Simulation summary

formula  space group  theory  shear modulus of elasticity [GPa]  E-modulus [GPa]
Ag2PdP2O7  No. 15  r2SCAN+rVV10  16  42
ruthenium iridium oxide (RuIr3O8)  No. 71  r²SCAN  108  288
MgFeGe2O6  No. 15  r2SCAN+U  64  165
calcium gallium oxide (Ca5Ga6O14)  No. 36  r²SCAN  41  109
Ca2Ta2O7  Cmcm  r²SCAN  75  193
manganese rhodium arsenide (MnRhAs)  No. 189  r²SCAN  53  142
GdFeAl4 intermetallic  No. 11  r²SCAN  58  142
K2CaI4  Pbam  r²SCAN  6  16
MnFeGa2 intermetallic  No. 47  r²SCAN  69  173
Ti6Si2B  No. 189  r²SCAN  112  272
lithium titanium oxide (Li4Ti9O20)  No. 88  r2SCAN+U  47  119
Fe3Pd4Cu intermetallic  No. 123  r²SCAN  65  174
calcium gallium germanide (CaGaGe)  No. 194  r²SCAN  39  94
scandium copper arsenide (ScCu2As2)  No. 164  r²SCAN  32  88
Mn6Si2B  No. 189  PBEsol  116  289
FeSi-type OsSi  -  r²SCAN  88.1  234
calcium gold antimonide (CaAuSb)  No. 194  r2SCAN+rVV10  29.5  76
cubic La2O3  No. 206  r2SCAN+U  42.5  114
Ru7Rh  P-6m2  r²SCAN  192.1  484
gold tin phosphide (AuSn2P)  No. 166  r²SCAN  38  98
Sc2MgO  R-3m  r²SCAN  42.3  108
beta-MnO2  P42/mnm  PBEsol  113  293
chromium rhodium carbide (Cr2Rh2C)  No. 166  r²SCAN  143  357
Ti6GeN  No. 166  r²SCAN  70  182